Crystal	Symmetry	Case	Functional	Remark	Result
Sr6GeO8	Fm-3m	-	r2SCAN	-	average energy of the polar longitudinal-optic modes 60 meV
triclinic Ti2FeMnO6	P1, no. 1	evaluated at temperature T = 300 K	r²SCAN+U	-	third-order anharmonic force in classically sampled thermal configurations as a percent of the harmonic force 16; percent of heat-carrying phonon scattering due to four-phonon processes 5; off-diagonal contribution to lattice thermal conductivity in percent 7
211 MAX phase AlTa2C	-	C(1s) photoemission peak, reference: graphite, in space group 194	r2SCAN	-	binding energy with respect to EF 283.16 eV; core-level shift -1.24 eV; core-level binding energy shift due to initial-state effects -0.16 eV; screening correction to the initial-state core-level shift -1.08 eV
tetragonal Cu2AgSbSe4	I-42m, no. 121	-	r2SCAN	-	phonon band centre 125 1/cm; θD (from mean phonon frequency) 241 K; largest gap in the phonon spectrum 20 1/cm; zero-point energy 23.3 meV atom⁻¹; specific heat at constant volume at 298 K 0.286 J/(g K)
CuGeIrS4	Imma	holes	r²SCAN+SOC	The undoped crystal's own electrons and holes change the coefficient by 10 μV/K or more up to 10¹⁹ per cm³ at 900 K, and the second set's often at heavier doping and lower temperature too. Those values, of which some even have their sign reversed, hang on the gap, and on giving electrons and holes the same relaxation time. r2SCAN usually makes a gap too narrow. HSE06 gives these bands a gap of 1.37 eV	Seebeck coefficient (1e+18 cm⁻³ doping, 900 K) -36 μV/K; Seebeck coefficient (1e+19 cm⁻³ doping, 900 K) 500 μV/K; Seebeck coefficient (1e+20 cm⁻³ doping, 900 K) 363 μV/K; Seebeck coefficient (1e+21 cm⁻³ doping, 900 K) 182 μV/K
monoclinic AgAuCl4 (silver tetrachloroaurate)	C2/c, no. 15	-	HSE06+SOC	-	Seebeck coefficient S (undoped, DOS scattering, 900 K) -765 μV/K
Ca2AlNbO6	P21/c	-	r2SCAN	-	rms displacement of Nb along the a axis at 298 K 0.053 Å; RMS atomic displacement (Nb, b axis, 298 K) 0.053 Å; u_rms of Nb along c at 298 K 0.052 Å; rms displacement of O along the a axis at 298 K 0.074 Å; RMS atomic displacement (O, b axis, 298 K) 0.076 Å; u_rms of O along c at 298 K 0.074 Å
orthorhombic FeScSi	Pnma, no. 62	-	r2SCAN	without LO-TO splitting	top zone-centre optical mode 384 1/cm
Ba4InSbO8	Cmmm	-	r2SCAN	-	calculated Eg 3.36 eV
cubic YB6 (yttrium hexaboride)	Pm-3m, no. 221	-	r2SCAN	-	average second-order on-site IFC of Y atoms 20 N/m; average second-order on-site IFC of B atoms 372 N/m
monoclinic YP7	P2_1/c, no. 14	n-type carriers	HSE06+SOC	-	Seebeck coefficient (1e+18 cm⁻³ doping, 600 K) -634 μV/K; Seebeck coefficient (1e+19 cm⁻³ doping, 600 K) -436 μV/K; Seebeck coefficient (1e+20 cm⁻³ doping, 600 K) -241 μV/K; Seebeck coefficient (1e+21 cm⁻³ doping, 600 K) -73 μV/K
Zn2GeSiN4	I-42m	-	r2SCAN	-	specific heat at constant volume at 298 K 0.463 J/(g K)
trigonal MnZn4S5	P3m1, no. 156	-	r2SCAN	-	average second-order on-site IFC of Zn atoms 110 N/m; average second-order on-site IFC of Mn atoms 121 N/m; average second-order on-site IFC of S atoms 148 N/m
rhombohedral TaInMg2O6	R3, no. 146	evaluated at temperature T = 600 K	r2SCAN	-	lattice contribution to the thermal conductivity parallel to a 4.0 W m⁻¹ K⁻¹; b-direction phonon thermal conductivity kph 4.0 W m⁻¹ K⁻¹; c-axis phonon thermal conductivity kph 4.2 W m⁻¹ K⁻¹
rhombohedral NiZnLa2O6	R-3, no. 148	-	r²SCAN+U	-	average second-order on-site IFC of La atoms 169 N/m; average second-order on-site IFC of Zn atoms 184 N/m; average second-order on-site IFC of Ni atoms 533 N/m; average second-order on-site IFC of O atoms 168 N/m
CuPtRhS4	Imma	at 300 K	r2SCAN	-	upper cut-off frequency enclosing 50% of the integrated spectral thermal conductivity κ(ω) 56 1/cm; upper cut-off frequency enclosing 90% of the integrated spectral thermal conductivity κ(ω) 99 1/cm